DFT-r2SCAN gives C at the Σ11 (113)[1-10] symmetric tilt grain boundary in bcc Mo (interstitial, 1.01 solute atoms per nm²) a shortest C-Mo distance of 2.12 Å, a Bader charge of the C solute of -1.55 e and an expansion normal to the boundary, relative to the clean one of 0.02 Å.